ordered In0.75Al0.25Sb0.25P0.5As0.25 in Ima2, no. 46 by HSE06 (remark: doubtful: it includes the strain energy of another functional's geometry) -> alloy formation enthalpy from the Amm2 parent compounds In3AlP3As and In3AlSb3As 39.23 meV/atom